First-principles data

Within r2SCAN, the (312) surface plane of CuAl2-type iron distannide is found to have a work function of 4.25 eV.